Calculated properties

Al4PAsSb2 [Cm], (010) surface, 4.1 Å film by DFT-HSE06 → computed energy band gap 2.52 eV
Au3In2Sb [C2/m] by DFT-PBEsol → computed energy band gap 0.00 eV
TiW2 [P-3m1] by DFT-PBE → computed energy band gap 0.00 eV
SnGeSeTe [R3m], (11-20) face, t_film = 6.3 Å by revPBE → computed energy band gap 0.75 eV